## Sc2Fe3CoSi4 (scandium iron cobalt silicide) in Pma2, no. 28
DFT (PBE) results
formation energy: -0.70 eV atom⁻¹

## Bi3In3SeTe5 in Cm, no. 8
DFT (r2SCAN) results
formation energy: -0.27 eV atom⁻¹

## CaCuCl4 (calcium copper chloride) in I4/mcm, no. 140
DFT (r2SCAN) results
formation energy: -1.67 eV atom⁻¹

## Cs2CuAuI6 (cesium copper gold iodide) in I4/mmm, no. 139
DFT (PBEsol) results
formation energy: -0.91 eV atom⁻¹

## H2STeY2 in P-3m1, no. 164
hybrid DFT (HSE06) results
remark: doubtful: it includes the strain energy of another functional's geometry
formation energy: -1.50 eV atom⁻¹

## LaZnHfAs3 (lanthanum zinc hafnium arsenide) in P21/m, no. 11
PET-MAD-S 1.6 (machine-learned potential) results
formation energy: -1.10 eV atom⁻¹

## GeLi2PbS3Se in Cmm2, no. 35, Cm ordering, 44% unlike pairs
hybrid DFT (HSE06) results
formation energy: -0.87 eV atom⁻¹

## Li2Ni3As (lithium nickel arsenide) in R-3m, no. 166
DFT (LDA) results
remark: doubtful: it includes the strain energy of another functional's geometry
formation energy: -0.32 eV atom⁻¹

## In2SnGeTe4 in P2/m
DFT (r2SCAN) results
formation energy: -0.24 eV atom⁻¹

## Al4AsBiPSb in Pm, no. 6
PET-MAD-S 1.6+D3(BJ) (machine-learned potential) results
formation energy: -0.30 eV atom⁻¹

## Nb-Mo-Co-Al compound NbMoCo3Al3 in Pmm2, no. 25
SevenNet-0 (machine-learned potential) results
formation energy: -0.31 eV atom⁻¹

## C4HfPTi4 in I4/mmm, no. 139
DFT (r2SCAN) results
formation energy: -0.84 eV atom⁻¹

## MgPbS2 (magnesium lead sulfide) in Pmc21, no. 26
SCAN results
remark: doubtful: it includes the strain energy of another functional's geometry
formation energy: -1.04 eV atom⁻¹

## GdOSi in C2/m, no. 12
SevenNet-0 (machine-learned potential) results
formation energy: -2.13 eV atom⁻¹

## Ca3HgO (calcium mercury oxide) in Pm-3m, no. 221
r2SCAN-L results
formation energy: -1.43 eV atom⁻¹

## BS2SeY4 in Imma, no. 74, Imma ordering, 62% unlike pairs
r2SCAN+SOC results
remark: doubtful: it includes the strain energy of another functional's geometry
formation energy: -1.77 eV atom⁻¹